DFT results

| Formula | Method | Remark | Result |
|---|---|---|---|
| the reaction PH2* → PH* + H* on Rh(111) | r²SCAN+rVV10//rev-vdW-DF2 | the same calculation in rev-vdW-DF2 missed its lab check; the saddle is mainly another motion than the bond's breaking; the slab's lower magnetic state isn't used | activation barrier from the adsorbed reactant 0.05 eV |
| scission of a ring bond in cyclo[C(CH₃)(NCH₃)N(CH₃)Si]*, yielding SiC(CH₃)(NCH₃)₂*, on Ir(111) | optB88-vdW//rev-vdW-DF2 | the same calculation in rev-vdW-DF2 missed its lab check; only an estimate, as no saddle converged; further bonds break past the saddle; the top lies below the separated reactants or products | activation barrier from the adsorbed reactant 1.29 eV |
| the reaction CH3C(O)CHC(CH2)O* → CH2C(O)CHC(CH2)O* + H* on Ru(0001) | RPBE//rev-vdW-DF2 | - | activation barrier from the adsorbed reactant 0.27 eV |
| OSiO(ads) → SiO(ads) + O(ads) on Si-terminated TaSi₂(101̄2) | rev-vdW-DF2 | this method missed its lab check | activation barrier from the adsorbed reactant 0.52 eV |
| surface reaction CH₃CCHCCH₂_ads → CH₂CCHCCH₂_ads + H_ads on Al₃Sc(111), Al/Sc termination | optB88-vdW//rev-vdW-DF2 | the same calculation in rev-vdW-DF2 missed its lab check | activation barrier from the adsorbed reactant 0.88 eV |
| dissociation of SiClN(C(CH₃)(NCH₃))(CH₃)* into SiN(C(CH₃)(NCH₃))(CH₃)* and Cl* on Si-terminated CoSi₂(111) | r²SCAN+rVV10//rev-vdW-DF2 | the same calculation in rev-vdW-DF2 missed its lab check | activation barrier from the adsorbed reactant 1.38 eV |
| the reaction Al(CH3)2F* → Al(CH3)F* + CH3* on Al/Ir-terminated IrAl(110) | rev-vdW-DF2 | this method missed its lab check | activation barrier from the adsorbed reactant 0.23 eV; energy of the transition state relative to the gas-phase reactant -1.82 eV |
| HCN(ads) → CH(ads) + N(ads) on Si-terminated Mo₅Si₃(110) | RPBE//rev-vdW-DF2 | - | activation barrier from the adsorbed reactant 0.88 eV; energy of the transition state relative to the gas-phase reactant 0.02 eV |
| the reaction COH* → CO* + H* on Al/Rh-terminated RhAl(110) | r²SCAN+rVV10//rev-vdW-DF2 | the same calculation in rev-vdW-DF2 missed its lab check | activation barrier from the adsorbed reactant 0.90 eV |
| CH₃CH* → CH₂CH* + H* on the Sc/Si-terminated ScSi(010) surface (lattice constants c < a < b) | RPBE//rev-vdW-DF2 | - | activation barrier from the adsorbed reactant 0.47 eV |
| AlH₂Br(ads) → AlHBr(ads) + H(ads) on Al-terminated Al₃Ta(110) | optB88-vdW//rev-vdW-DF2 | the same calculation in rev-vdW-DF2 missed its lab check; the top lies below the separated reactants or products | activation barrier from the adsorbed reactant 0.57 eV; energy of the transition state relative to the gas-phase reactant -1.56 eV |
| H loss from CH₃CH₂CH₂CH₃* to give CH₃CH₂CH₂CH₂* and H* on Si-terminated C49-TiSi₂(021) (a axis shortest, b axis longest) | rev-vdW-DF2 | this method missed its lab check | activation barrier from the adsorbed reactant 1.57 eV; energy of the transition state relative to the gas-phase reactant 1.22 eV |